Q: What does WC give for rhombohedral CdMnSe2 (cadmium manganese selenide) (space group R3m, #160)?
A: The theoretical band gap is 0.00 eV.

Q: What does HSE06 give for a nanosheet of InSbSeTe2?
A: The theoretical band gap is 0.61 eV.

Q: What does HSEsol give for tetragonal ordered Hf0.5Zr0.5Se2 (space group I-4m2, #119) (remark: doubtful: the step to a band edge, which was taken from another method's bands, may not hold here)?
A: The theoretical band gap is 0.42 eV.

Q: What does PBE0@PBE give for a nanosheet of Pt3TeS2Se3?
A: The theoretical band gap is 2.53 eV.

Task: estimate the PBEsol result for tetragonal Al-Cu compound AlCu (space group P4/mmm, #123).
Answer: theoretical band gap 0.00 eV
As measured, AlCu (body-centered orthorhombic) has a band gap of 0 eV (metallic, no gap).

Task: estimate the HSE06 result for hexagonal SnZnSe2 (tin zinc selenide) (space group P-6m2, #187).
Answer: theoretical band gap 0.82 eV

Task: estimate the HSE06 result for orthorhombic LiFeNb2O6 (lithium iron niobium oxide) (space group Pmm2, #25) (8 GPa).
Answer: theoretical band gap 0.00 eV

Task: estimate the HSE06@PBE result for rhombohedral Li2GeMoO6 (space group R-3, #148) ([11-20]–[1-100] shear strain: +3%).
Answer: theoretical band gap 3.96 eV

Q: What does PBE+D3 give for orthorhombic ordered Sn0.5Si0.5O2 (space group Cmmm, #65) (ε_biax = +3% in the (001) plane)?
A: The theoretical band gap is 1.22 eV.

Q: What does GW (G0W0 from PBE) give for zinc-blende AlP (space group F-43m)?
A: The theoretical band gap is 2.34 eV.
When it is measured, the band gap is 2.41 eV (zincblende, 300 K, indirect).

Task: estimate the HSEsol result for orthorhombic Na4SbNbAs4 (space group I222, #23).
Answer: theoretical band gap 1.69 eV

Q: What does r²SCAN give for tetragonal Ti-Ag-Cu compound Ti2AgCu (space group P4mm, #99)?
A: The theoretical band gap is 0.00 eV.